Calculated properties

With LDA, we obtain for polar o-HfO2 co-doped on the cation sublattice with La (3.12%) and Ta (3.12%) (stress-free, one quasi-random Hf30LaTaO64 cell, uniform polarization reversal with the polar and spacer layers swapping roles) (remark: not checked against measurements; another path to the same state is lower) a polarisation switching barrier of 120.6 meV per formula unit.

Calculations on Si-doped polar orthorhombic ZrO2 (Pca2₁) with Si on 6.25% of cation sites ((001) film at -1% biaxial strain, one quasi-random Zr30Si2O64 cell, uniform polarization reversal through the tetragonal structure) with r²SCAN+rVV10 (remark: not checked against measurements) yield a polarisation switching barrier of 31.6 meV per formula unit, an energy of the polarization-reversed state with respect to the starting state, for a fixed dopant arrangement of 17.1 meV per formula unit and a spontaneous polarisation along c, taken as half the switched charge of 46.9 μC/cm2.